## InGaZnO4 (amorphous, low density, 5.24 g/cm³), In atom (bonded to 5 O; 3.43 Å from the defect) at an O vacancy (charge 0; the missing O was bonded to 2 In and 1 Ga; nearest metals In at 1.7 Å, In at 1.8 Å, Ga at 2.2 Å, Ga at 2.9 Å and In at 3.4 Å)
HSE06 on r2SCAN geometries results
remark: such values missed their lab check, which had only other elements; a learned potential made the glass
¹¹⁵In NMR quadrupolar coupling parameter C_Q: -399 MHz